Calculated properties

Calculations on nickel substituting for manganese in tetragonal CaMn<sub>4</sub>Al<sub>8</sub> (I4/mmm, tetragonal) (12.5% Ni) with r2SCAN (remark: doubtful) yield a per-atom volume change ΔV/V<sub>0</sub> of 8.310 %. With HISS+SOC, we obtain for the (001) face of tetragonal Ta<sub>2</sub>Ru (I4/mmm, tetragonal) (4.8 Å film) a N(E) within ~0.2 eV of E<sub>F</sub> of 0.958 states/eV per atom. Calculations on neutral antisite silicon on the gallium sublattice (4-fold site) in tetragonal BaGa<sub>3</sub>Si (I4mm, tetragonal) (45-atom cell) with HSE12s yield a N(E) within ~0.4 eV of E<sub>F</sub> of 0.231 states/eV per atom. Calculations on copper substituting for vanadium in L12 VRh<sub>3</sub> (1 in 8) with r2SCAN yield an energy of substitution of 1.76 eV. Calculations on gold substituting for iridium in orthorhombic TiIrSi (Pnma, orthorhombic) (1 in 8) with HSE06 yield an energy of substitution of 1.95 eV. Calculations on a neutral S vacancy (site 1 of 5) in Cd4Zn3S5Te2 (R3m) (42-atom cell) with r2SCAN yield an average outward displacement of the defect's nearest neighbors of -0.437 Å and a max. displacement of host atoms of 0.772 Å. Calculations on neutral antisite copper on the nickel sublattice in tetragonal NiCu<sub>3</sub> (I4/mmm, tetragonal) (32-atom cell, Cu-rich) with r2SCAN yield an energy of formation of -0.04 eV. Calculations on tetragonal VW<sub>2</sub>Cr<sub>3</sub> (P4/mmm, tetragonal) with PBEsol yield a formation energy per atom of -0.02 eV/atom.